Computed values

At the HSE06+D3 level, TaOCl₂ (C2/m, #12) shows a theoretical Eg of 1.8 eV. According to GGA-PBE, ReOs (Pmma, #51) has a theoretical Eg of 0.0 eV. At the r²SCAN level, Li₂Al₃AsO₈ (R3̄m, #166) shows a theoretical Eg of 3.8 eV. According to DD-r²SCANH with spin-orbit coupling, Cd₂Br₃ (P3̄m1, #164) has a theoretical Eg of 3.4 eV. According to DD-r²SCANH with spin-orbit coupling, SrPbTi2O6 (R3) has a theoretical Eg of 3.9 eV. In the lab, Pb0.5Sr0.5TiO3 (alloy) shows an optical gap of 3.55 eV (film). At the HSE level, Zr₃N₃Br₂Cl (C2/m, #12) shows a theoretical Eg of 2.5 eV. At the HSE level, SnCl₂F₂ (I4/mmm, #139) shows a theoretical Eg of 4.0 eV. According to r²SCAN, Al₃IrO₆ (R3, #146) has a theoretical Eg of 3.2 eV. At the HSE level, AlOCl (Pmmn, #59) shows a theoretical Eg of 7.3 eV. At the r²SCAN level, Cu₃Ga₄Al (R3̄m, #166) shows a theoretical Eg of 0.0 eV. At the HSE level, Cs₃InV₂O₈ (P3̄m1, #164) shows a theoretical Eg of 5.1 eV. According to r²SCAN, CaInCl₃ (Cmcm, #63) has a theoretical Eg of 3.7 eV.